Calculated properties

According to DFT (r2SCAN), monoclinic VMoAu (C2/m) has a magnetic moment of 0.00 μ_B/atom.

At the DFT (r2SCAN) level, Pd6PtZn (Fm-3m) shows a magnetic moment of 0.00 μ_B/atom.

At the DFT (r2SCAN) level, rhombohedral Sc$_{6}$O$_{2}$N (R$\bar{3}$) shows a magnetic moment of 0.00 μ_B/atom.

At the r²SCAN+rVV10 level, monoclinic Cs$_{2}$CaPaS$_{4}$ (P2/m) shows a magnetic moment of 0.00 μ_B/atom.

According to r²SCAN+rVV10, monoclinic Tl$_{2}$TcBr$_{2}$F$_{4}$ (C2/m) has a magnetic moment of 0.00 μ_B/atom.

According to DFT (r2SCAN), Ta4FeRu3 (I4/mmm) has a magnetic moment of 0.30 μ_B/atom.

At the DFT (r2SCAN) level, monoclinic Sr$_{2}$CeOsO$_{6}$ (P2$_{1}$/c) shows a magnetic moment of 0.00 μ_B/atom.

According to r²SCAN+U, triclinic K$_{2}$CuCoCl$_{6}$ (P$\bar{1}$) has a magnetic moment of 0.00 μ_B/atom.